Computed values

- FeKSSe in P2, monoclinic, V_Se⁰ defect, 32-atom host supercell: r2SCAN total spin magnetic moment of the cell 0.000 μB, maximum site-projected spin moment 3.385 μB